crystal & space group & functional & magnetic moment [μB/atom] \\
\hline
MnNiAl12 & Amm2 & r2SCAN & 0.0 \\
Zn2NiPoO6 & C2/c & r2SCAN+U & 0.0 \\
Ce$_2$Ga$_2$IBr & P3m1 & r2SCAN+rVV10 & 0.2 \\
Na$_3$LiPa$_2$S$_6$ & C2/m & r2SCAN & 0.0 \\
CaU3P4 & Cmmm & r2SCAN & 0.9 \\
Cr$_2$Rh$_2$C & R$\bar{3}$m & r2SCAN & 0.0 \\
Rb2PuO2F4 & C2/m & r2SCAN & 0.2 \\
Ti$_5$Ta$_4$Nb & C2/m & r2SCAN & 0.0 \\
HfNbFeSi$_2$ & C2/m & r2SCAN & 0.0 \\
CrTa$_3$Se$_6$ & P6$_3$22 & r2SCAN & 0.3 \\
NaCuAsO4 & P21/c & r2SCAN & 0.0 \\
CuPSe3 & R-3 & r2SCAN+rVV10 & 0.0 \\
Ba2CoReO6 & Fm-3m & r2SCAN+U & 0.2 \\
Ag2AuV3S6 & P-62m & r2SCAN & 0.0 \\
Mo$_4$Fe$_{25}$ & I$\bar{4}$3m & r2SCAN & 2.1 \\
MoCoPt6 & C2/m & r2SCAN & 0.3 \\
Hf5MnFe4 & P4/mmm & r2SCAN & 0.0 \\
Ni$_{15}$SnGe$_4$ & P4/mmm & r2SCAN & 0.0 \\
Ce$_2$PtSi$_2$ & C2/m & r2SCAN & 0.4 \\
UCrP & P21/m & r2SCAN & 0.0 \\
RbBa$_2$OsO$_5$ & Immm & r2SCAN & 0.0 \\
LiEuGdTe$_3$ & C2/m & r2SCAN+rVV10 & 0.0 \\
Ti$_4$VZn & C2/m & r2SCAN & 0.0 \\
Co$_2$Sn$_3$ & R$\bar{3}$c & r2SCAN & 0.3 \\
K3EuSi3O8(OH)2 & Pnma & r2SCAN & 0.3 \\
Sc$_2$ZnSi & P2$_1$/m & r2SCAN & 0.1 \\
Cr$_5$O$_2$(PO$_4$)$_2$ & P$\bar{1}$ & r2SCAN+U & 0.0 \\
CrMnP2 & Pmn21 & r2SCAN & 0.3 \\
La2Al2Ge & Cmcm & r2SCAN & 0.1 \\
Ba$_3$InGa & Cmcm & r2SCAN+rVV10 & 0.0 \\
zinc blende chromium mononitride & - & r2SCAN & 1.1 \\
CoF3 & C2/m & r2SCAN+U+rVV10 & 0.0 \\